PbZnLiNaSe$_{4}$ (Pc) by DFT (PBEsol) => CBM effective mass 0.21 m_0